Computed values

Crystal & Symmetry & Case & Method & Remark & Result & measured \\
\hline
Ga$_{2}$AlAs$_{3}$ & #156 & - & HSE06@PBE & - & calculated band gap 1.5 eV & - \\
B20 CoSi & #198 & (001)-oriented surface, 11.1 Å thick film & rSCAN & - & work function 4.6 eV & CoSi (P213): work function = 4.87 eV (polycrystal) \\
ordered InP$_{0.75}$As$_{0.25}$ & #38 & neutral In-on-P antisite ($\mathrm{In_{P}}$) (site 2 of 2), 32 atoms per supercell & r2SCAN+rVV10 & doubtful: the moment doesn't fit the electron count, so bands are partly filled on this k-mesh & net spin moment of the cell 0.763 μB; largest spin moment on one atom 0.109 μB & - \\
omega-phase Hf & - & - & DFT (LDA) & - & density of states within about 0.4 eV of the Fermi level 0.923 states/eV per atom & - \\
YNbSi4 & Amm2 & neutral Si-on-Nb antisite, 30-atom cell, from the pure elements & PET-MAD-S 1.6 (machine-learned potential) & - & formation energy 3.8 eV & - \\
AlMn$_{8}$Zr$_{3}$ & #156 & - & DFT-PBE & - & volume 14 Å³ per atom & - \\
GaBP2 & P3m1 & (11-20) surface, 5.2 Å film & HSE06@PBE & - & electron affinity 5.0 eV & - \\
ordered Ge$_{0.25}$Si$_{0.75}$ & #166 & neutral Ge-site vacancy ($\mathrm{V_{Ge}}$), 32-atom cell, Si-rich growth conditions & PET-OMat-S (machine-learned potential) & - & formation energy 2.9 eV & - \\
HfCdO$_{3}$ & #155 & - & DFT-PBE & - & formation energy -2.5 eV per atom & - \\
AgPS$_{3}$ & #12 & (010)-oriented surface, 6.7 Å thick film & LAK & - & calculated smallest direct gap 2.263 eV & - \\
GaTlS$_{2}$ & #156 & freestanding sheet, 2-layer-thick film & PET-MAD-S 1.6+D3(BJ) (machine-learned potential) & - & cleavage energy 0.4 J/m² & - \\
Rb4F2BrCl & P4/m & - & SevenNet-0 (machine-learned potential) & - & bulk modulus 14 GPa & - \\
W2MoSi4Ge2 & C2 & - & DFT-PBEsol & - & volume 14 Å³ per atom & - \\
cubic Laves phase Fe$_{2}$Hf & - & Fe-site Cu ($\mathrm{Cu_{Fe}}$), 1 in every 16 substituted & DFT-PBE & - & lattice constant a 6.989 Å; mean distance from the doped site to its 6 nearest neighbours 2.506 Å; change in volume per atom -0.140 % & - \\
CsCl-type RhMn & - & (110)-oriented surface, 12.7 Å thick film & SevenNet-0 (machine-learned potential) & - & surface energy 1.5 J/m² & - \\
SnO$_{2}$ & - & freestanding sheet & PBEsol+D3(BJ) & - & electron affinity 5.5 eV & - \\